- the reaction IrF6(g) + B2H6(g) → Ir(s) + 2 BF3(g) + 3 H2(g): rev-vdW-DF2 (remark: this method missed its lab check, putting depositions too far uphill) electronic reaction energy -12.25 eV, reaction free energy with each gas at 1 bar (200 °C) -14.32 eV, reaction free energy with each gas at 1 bar (300 °C) -14.69 eV, reaction free energy with each gas at 1 bar (400 °C) -15.06 eV
- reaction 3 MoO2I2(g) → Mo(s) + 2 MoOI3(g) + 2 O2(g): RPBE//rev-vdW-DF2 (remark: this method missed its lab check, putting depositions too far uphill) electronic reaction energy 9.99 eV, reaction free energy with each gas at 1 bar (200 °C) 9.13 eV, reaction free energy with each gas at 1 bar (300 °C) 8.96 eV, reaction free energy with each gas at 1 bar (400 °C) 8.78 eV
- net deposition reaction Mo(C6H6)2 (g) + 2 SiH2I2 (g) -> MoSi2 (s) + 2 C6H6 (g) + 4 HI (g): RPBE//rev-vdW-DF2 (remark: this method missed its lab check, putting depositions too far uphill) electronic reaction energy -0.80 eV, reaction free energy with each gas at 1 bar (200 °C) -2.76 eV, reaction free energy with each gas at 1 bar (300 °C) -3.13 eV, reaction free energy with each gas at 1 bar (400 °C) -3.51 eV
- reaction Ru(dmbd)(CO)3(g) + 3 N2H4(g) → Ru(s) + 6 HCN(g) + 3 CO(g) + 8 H2(g), dmbd: 2,3-dimethylbutadiene: r²SCAN+rVV10//rev-vdW-DF2 (remark: this method missed its lab check, putting depositions too far uphill) electronic reaction energy 11.93 eV, reaction free energy with each gas at 1 bar (200 °C) 1.02 eV, reaction free energy with each gas at 1 bar (300 °C) -0.77 eV, reaction free energy with each gas at 1 bar (400 °C) -2.59 eV
- the reaction 1/2 [Cu(iPr-amd)]2(g) + 3/2 [AlCl3]2(g) + 11/2 H2(g) → CuAl2(s) + AlH2(iPr-amd)(g) + 9 HCl(g), iPr-amd: N,N'-diisopropylacetamidinate: RPBE//rev-vdW-DF2 (remark: this method missed its lab check, putting depositions too far uphill) electronic reaction energy 8.42 eV, reaction free energy with each gas at 1 bar (200 °C) 6.26 eV, reaction free energy with each gas at 1 bar (300 °C) 5.82 eV, reaction free energy with each gas at 1 bar (400 °C) 5.39 eV
- reaction Ti(CH3CH(CH3)O)4(g) + 2 SiH3CH3(g) → TiSi2(s) + 4 CH3C(CH3)O(g) + 2/3 CH3CCH(g) + 20/3 H2(g): optB88-vdW//rev-vdW-DF2 (remark: this method missed its lab check, putting depositions too far uphill) electronic reaction energy 8.45 eV, reaction free energy with each gas at 1 bar (200 °C) 1.89 eV, reaction free energy with each gas at 1 bar (300 °C) 0.75 eV, reaction free energy with each gas at 1 bar (400 °C) -0.39 eV
- reaction Ta(CH3)3Cl2(g) + 5 SiH2I2(g) → TaSi2(s) + 5/2 SiI4(g) + 1/2 SiCl2(g) + 3 H2(g) + 3 CH4(g) + HCl(g): r²SCAN+rVV10//rev-vdW-DF2 (remark: this method missed its lab check, putting depositions too far uphill) electronic reaction energy -2.41 eV, reaction free energy with each gas at 1 bar (200 °C) -3.87 eV, reaction free energy with each gas at 1 bar (300 °C) -4.19 eV, reaction free energy with each gas at 1 bar (400 °C) -4.51 eV
- reaction TiBr4(g) + 7/2 [AlCl3]2(g) + 13/2 H2(g) → Al3Ti(s) + 4 AlBrCl2(g) + 13 HCl(g): optB88-vdW//rev-vdW-DF2 (remark: this method missed its lab check, putting depositions too far uphill) electronic reaction energy 17.97 eV, reaction free energy with each gas at 1 bar (200 °C) 13.31 eV, reaction free energy with each gas at 1 bar (300 °C) 12.37 eV, reaction free energy with each gas at 1 bar (400 °C) 11.45 eV
- reaction Rh(acac)3(g) + 24 O3(g) → Rh(s) + 15 CO2(g) + 21/2 H2(g) + 24 O2(g), acac: acetylacetonate: r²SCAN+rVV10//rev-vdW-DF2 (remark: this method missed its lab check, putting depositions too far uphill) electronic reaction energy -86.70 eV, reaction free energy with each gas at 1 bar (200 °C) -104.17 eV, reaction free energy with each gas at 1 bar (300 °C) -107.47 eV, reaction free energy with each gas at 1 bar (400 °C) -110.73 eV
- reaction Pt(CH3)2(cod)(g) + SiH4(g) → PtSi(s) + 2 CH2CHCCH(g) + 4 H2(g) + 2 CH3(g), cod: 1,5-cyclooctadiene: optB88-vdW//rev-vdW-DF2 (remark: this method missed its lab check, putting depositions too far uphill) electronic reaction energy 7.19 eV, reaction free energy with each gas at 1 bar (200 °C) 1.75 eV, reaction free energy with each gas at 1 bar (300 °C) 0.80 eV, reaction free energy with each gas at 1 bar (400 °C) -0.15 eV
- reaction NiCp(NO)(g) + 2 SiH3N(CH3)2(g) → NiSi2(s) + CpH(g) + 2 CH3NCH2(g) + 7/2 H2(g) + NO(g): rev-vdW-DF2 (remark: this method missed its lab check, putting depositions too far uphill) electronic reaction energy 2.56 eV, reaction free energy with each gas at 1 bar (200 °C) -0.62 eV, reaction free energy with each gas at 1 bar (300 °C) -1.19 eV, reaction free energy with each gas at 1 bar (400 °C) -1.76 eV
- reaction W((CH3)3CN)2(N(CH3)2)2(g) + Si2H6(g) → WSi2(s) + 2 CH3C(CH2)CH3(g) + 2 CH3NCH2(g) + 2 H2(g) + 2 NH3(g): r²SCAN+rVV10//rev-vdW-DF2 (remark: this method missed its lab check, putting depositions too far uphill) electronic reaction energy 1.30 eV, reaction free energy with each gas at 1 bar (200 °C) -2.98 eV, reaction free energy with each gas at 1 bar (300 °C) -3.82 eV, reaction free energy with each gas at 1 bar (400 °C) -4.66 eV
- the reaction Ru(C6H6)(chd)(g) + SiH3CH3(g) → RuSi(s) + 13/6 C6H6(g) + 7/2 H2(g), chd: 1,3-cyclohexadiene: rev-vdW-DF2 (remark: this method missed its lab check, putting depositions too far uphill) electronic reaction energy -1.61 eV, reaction free energy with each gas at 1 bar (200 °C) -4.13 eV, reaction free energy with each gas at 1 bar (300 °C) -4.56 eV, reaction free energy with each gas at 1 bar (400 °C) -4.99 eV
- the reaction Ir(Me-amd)(CO)2(g) + 1/2 [AlI3]2(g) → IrAl(s) + CH3NC(CH3)NCH2(g) + 2 CO(g) + 1/2 H2(g) + 3/2 I2(g), Me-amd: N,N'-dimethylacetamidinate: rev-vdW-DF2 (remark: this method missed its lab check, putting depositions too far uphill) electronic reaction energy 3.95 eV, reaction free energy with each gas at 1 bar (200 °C) 1.42 eV, reaction free energy with each gas at 1 bar (300 °C) 0.97 eV, reaction free energy with each gas at 1 bar (400 °C) 0.52 eV
- the reaction 2 RuCl4(g) + 14 SiH3Cl(g) → Ru2Si3(s) + 11 SiCl2(g) + 21 H2(g): rev-vdW-DF2 (remark: this method missed its lab check, putting depositions too far uphill) electronic reaction energy 0.96 eV, reaction free energy with each gas at 1 bar (200 °C) -9.42 eV, reaction free energy with each gas at 1 bar (300 °C) -11.33 eV, reaction free energy with each gas at 1 bar (400 °C) -13.27 eV
- reaction Sc(Me-amd)Cp2(g) + 2 [AlI3]2(g) + 5 H2(g) → Al3Sc(s) + AlCp(g) + CpH(g) + CH3NCCH2(g) + HCN(g) + 12 HI(g), Me-amd: N,N'-dimethylacetamidinate: r²SCAN+rVV10//rev-vdW-DF2 (remark: this method missed its lab check, putting depositions too far uphill) electronic reaction energy 21.14 eV, reaction free energy with each gas at 1 bar (200 °C) 14.50 eV, reaction free energy with each gas at 1 bar (300 °C) 13.30 eV, reaction free energy with each gas at 1 bar (400 °C) 12.12 eV
- reaction 3 NiCp(NO)(g) + AlCl3(g) + 21/2 H2(g) → Ni3Al(s) + 3 CpH(g) + 3 HCl(g) + 3 NH3(g) + 3 H2O(g): RPBE//rev-vdW-DF2 (remark: this method missed its lab check, putting depositions too far uphill) electronic reaction energy -8.07 eV, reaction free energy with each gas at 1 bar (200 °C) -5.73 eV, reaction free energy with each gas at 1 bar (300 °C) -5.57 eV, reaction free energy with each gas at 1 bar (400 °C) -5.38 eV
- reaction 4 IrSi(s) + SiH4(g) → Ir4Si5(s) + 2 H2(g): RPBE//rev-vdW-DF2 (remark: not checked against measurements) electronic reaction energy -0.53 eV, reaction free energy with each gas at 1 bar (200 °C) -0.94 eV, reaction free energy with each gas at 1 bar (300 °C) -1.02 eV, reaction free energy with each gas at 1 bar (400 °C) -1.10 eV
- reaction 27/4 RhSi(s) + [RhCl3]2(g) → 7/4 Rh5Si3(s) + 3/2 SiCl4(g): r²SCAN+rVV10//rev-vdW-DF2 (remark: this method missed its lab check, putting depositions too far uphill) electronic reaction energy -7.41 eV, reaction free energy with each gas at 1 bar (200 °C) -7.65 eV, reaction free energy with each gas at 1 bar (300 °C) -7.70 eV, reaction free energy with each gas at 1 bar (400 °C) -7.74 eV
- reaction Ru(Me-amd)2(CO)2(g) + 6 Al(C2H5)3(g) → RuAl6(s) + 2 CH3CHNCH3(g) + 13 C2H4(g) + 6 C2H6(g) + 2 CO(g) + 2 NH3(g), Me-amd: N,N'-dimethylacetamidinate: optB88-vdW//rev-vdW-DF2 (remark: this method missed its lab check, putting depositions too far uphill) electronic reaction energy 6.26 eV, reaction free energy with each gas at 1 bar (200 °C) -5.93 eV, reaction free energy with each gas at 1 bar (300 °C) -8.28 eV, reaction free energy with each gas at 1 bar (400 °C) -10.56 eV
- reaction 3 RhCp(CO)2(g) + 8 SiH2I2(g) → Rh3Si4(s) + 3 CpH(g) + 4 SiI4(g) + 6 CO(g) + 13/2 H2(g): rev-vdW-DF2 (remark: this method missed its lab check, putting depositions too far uphill) electronic reaction energy -1.58 eV, reaction free energy with each gas at 1 bar (200 °C) -6.26 eV, reaction free energy with each gas at 1 bar (300 °C) -7.15 eV, reaction free energy with each gas at 1 bar (400 °C) -8.05 eV
- the reaction CoH(PF3)4(g) + 3/2 SiH3Cl(g) → CoSi(s) + 1/2 SiHCl3(g) + 4 PF3(g) + 5/2 H2(g): optB88-vdW//rev-vdW-DF2 (remark: this method missed its lab check, putting depositions too far uphill) electronic reaction energy 0.82 eV, reaction free energy with each gas at 1 bar (200 °C) -2.54 eV, reaction free energy with each gas at 1 bar (300 °C) -3.17 eV, reaction free energy with each gas at 1 bar (400 °C) -3.79 eV
- the reaction 5 Al(C2H5)3(g) + TiBr4(g) → TiAl(s) + 4 Al(C2H5)2Br(g) + 7/2 C2H4(g) + 7/2 C2H6(g): RPBE//rev-vdW-DF2 (remark: this method missed its lab check, putting depositions too far uphill) electronic reaction energy -0.94 eV, reaction free energy with each gas at 1 bar (200 °C) -4.05 eV, reaction free energy with each gas at 1 bar (300 °C) -4.66 eV, reaction free energy with each gas at 1 bar (400 °C) -5.26 eV
- the reaction Ni(Me-amd)2(g) → Ni(s) + 2 CH3NCCH2(g) + 2 HCN(g) + 3 H2(g), Me-amd: N,N'-dimethylacetamidinate: optB88-vdW//rev-vdW-DF2 (remark: this method missed its lab check, putting depositions too far uphill) electronic reaction energy 6.03 eV, reaction free energy with each gas at 1 bar (200 °C) 0.91 eV, reaction free energy with each gas at 1 bar (300 °C) 0.04 eV, reaction free energy with each gas at 1 bar (400 °C) -0.84 eV
- reaction 5/4 Mo3Si(s) + MoF5(g) → 19/4 Mo(s) + 5/4 SiF4(g): optB88-vdW//rev-vdW-DF2 (remark: this method missed its lab check, putting depositions too far uphill) electronic reaction energy -4.18 eV, reaction free energy with each gas at 1 bar (200 °C) -4.08 eV, reaction free energy with each gas at 1 bar (300 °C) -4.06 eV, reaction free energy with each gas at 1 bar (400 °C) -4.05 eV
- the reaction Al(CH3)3(g) + 1/3 [CuI]3(g) → Cu(s) + Al(CH3)2I(g) + CH3(g): optB88-vdW//rev-vdW-DF2 (remark: this method missed its lab check, putting depositions too far uphill) electronic reaction energy 0.82 eV, reaction free energy with each gas at 1 bar (200 °C) 0.35 eV, reaction free energy with each gas at 1 bar (300 °C) 0.26 eV, reaction free energy with each gas at 1 bar (400 °C) 0.18 eV
- the reaction 2 Rh(acac)3(g) + 9 Al(CH3)3(g) → Rh2Al9(s) + 6 CH3CHCH2(g) + 6 C2H4(g) + 15/2 C2H2(g) + 12 CO(g) + 24 H2(g), acac: acetylacetonate: RPBE//rev-vdW-DF2 (remark: this method missed its lab check, putting depositions too far uphill) electronic reaction energy 35.77 eV, reaction free energy with each gas at 1 bar (200 °C) 2.45 eV, reaction free energy with each gas at 1 bar (300 °C) -3.30 eV, reaction free energy with each gas at 1 bar (400 °C) -9.05 eV
- reaction 1/2 [CoCl2]2(g) + HCHO(g) → Co(s) + CO(g) + 2 HCl(g): rev-vdW-DF2 (remark: this method missed its lab check, putting depositions too far uphill) electronic reaction energy -0.31 eV, reaction free energy with each gas at 1 bar (200 °C) -1.26 eV, reaction free energy with each gas at 1 bar (300 °C) -1.42 eV, reaction free energy with each gas at 1 bar (400 °C) -1.59 eV
- the reaction 9 RhSi(s) + Si3H8(g) → 3 Rh3Si4(s) + 4 H2(g): rev-vdW-DF2 (remark: not checked against measurements) electronic reaction energy -0.94 eV, reaction free energy with each gas at 1 bar (200 °C) -2.38 eV, reaction free energy with each gas at 1 bar (300 °C) -2.64 eV, reaction free energy with each gas at 1 bar (400 °C) -2.91 eV
- the reaction Al(CH3CH(CH2)CH3)3(g) + Ni(PF3)4(g) → NiAl(s) + 3 CH3C(CH2)CH3(g) + 4 PF3(g) + 3/2 H2(g): RPBE//rev-vdW-DF2 (remark: this method missed its lab check, putting depositions too far uphill) electronic reaction energy 1.56 eV, reaction free energy with each gas at 1 bar (200 °C) -3.82 eV, reaction free energy with each gas at 1 bar (300 °C) -4.80 eV, reaction free energy with each gas at 1 bar (400 °C) -5.77 eV
- the reaction Co(acac)2(g) + Si2H6(g) → CoSi2(s) + 3 C2H2(g) + 4 CO(g) + 7 H2(g), acac: acetylacetonate: optB88-vdW//rev-vdW-DF2 (remark: this method missed its lab check, putting depositions too far uphill) electronic reaction energy 11.26 eV, reaction free energy with each gas at 1 bar (200 °C) 1.83 eV, reaction free energy with each gas at 1 bar (300 °C) 0.18 eV, reaction free energy with each gas at 1 bar (400 °C) -1.48 eV
- the reaction Ru(MeCp)2(g) → Ru(s) + 17/2 C(s) + 7/2 CH4(g): r²SCAN+rVV10//rev-vdW-DF2 (remark: this method missed its lab check, putting depositions too far uphill) electronic reaction energy -4.58 eV, reaction free energy with each gas at 1 bar (200 °C) -6.10 eV, reaction free energy with each gas at 1 bar (300 °C) -6.38 eV, reaction free energy with each gas at 1 bar (400 °C) -6.65 eV